First-principles data

Q: What does r2SCAN meta-GGA give for YRhGa intermetallic [Pnma]?
A: The imaginary dielectric function ε_2 (interband only) at 0.5 eV is 55, the imaginary dielectric function ε_2 (interband only) at 0.75 eV is 51, the imaginary dielectric function ε_2 (interband only) at 1 eV is 44, the imaginary dielectric function ε_2 (interband only) at 1.25 eV is 29, the imaginary dielectric function ε_2 (interband only) at 1.5 eV is 21 and the imaginary dielectric function ε_2 (interband only) at 2 eV is 17.

Q: What does r2SCAN meta-GGA give for LaRu2Si2N [I4/mmm]?
A: The imaginary dielectric function ε_2 (interband only) at 0.5 eV is 26, the imaginary dielectric function ε_2 (interband only) at 0.75 eV is 41, the imaginary dielectric function ε_2 (interband only) at 1 eV is 22, the imaginary dielectric function ε_2 (interband only) at 1.25 eV is 21, the imaginary dielectric function ε_2 (interband only) at 1.5 eV is 14 and the imaginary dielectric function ε_2 (interband only) at 2 eV is 12.

Task: estimate the r2SCAN meta-GGA result for the cerium ruthenium silicide CeRuSi [P4/nmm].
Answer: imaginary dielectric function ε_2 (interband only) at 0.5 eV 26, imaginary dielectric function ε_2 (interband only) at 0.75 eV 37, imaginary dielectric function ε_2 (interband only) at 1 eV 27, imaginary dielectric function ε_2 (interband only) at 1.25 eV 25, imaginary dielectric function ε_2 (interband only) at 1.5 eV 21 and imaginary dielectric function ε_2 (interband only) at 2 eV 17

Task: estimate the r2SCAN+rVV10 result for BaSrPd intermetallic [C2/m].
Answer: imaginary dielectric function ε_2 (interband only) at 0.5 eV 44, imaginary dielectric function ε_2 (interband only) at 0.75 eV 27, imaginary dielectric function ε_2 (interband only) at 1 eV 20, imaginary dielectric function ε_2 (interband only) at 1.25 eV 16, imaginary dielectric function ε_2 (interband only) at 1.5 eV 15 and imaginary dielectric function ε_2 (interband only) at 2 eV 8.0

Task: estimate the r2SCAN meta-GGA result for hexagonal osmium diboride.
Answer: imaginary dielectric function ε_2 (interband only) at 3 eV 18 and imaginary dielectric function ε_2 (interband only) at 5 eV 13

Task: estimate the r2SCAN meta-GGA result for BaPd2Sn5 intermetallic [Immm].
Answer: imaginary dielectric function ε_2 (interband only) at 3 eV 10 and imaginary dielectric function ε_2 (interband only) at 5 eV 6.1

Q: What does r2SCAN meta-GGA give for NiCu3 [Pnma]?
A: The imaginary dielectric function ε_2 (interband only) at 0.5 eV is 46, the imaginary dielectric function ε_2 (interband only) at 0.75 eV is 40, the imaginary dielectric function ε_2 (interband only) at 1 eV is 35, the imaginary dielectric function ε_2 (interband only) at 1.25 eV is 35, the imaginary dielectric function ε_2 (interband only) at 1.5 eV is 29 and the imaginary dielectric function ε_2 (interband only) at 2 eV is 19.

Task: estimate the r2SCAN meta-GGA result for Ca2Pd3PtGa4 intermetallic [P-4m2].
Answer: imaginary dielectric function ε_2 (interband only) at 3 eV 5.1 and imaginary dielectric function ε_2 (interband only) at 5 eV 5.6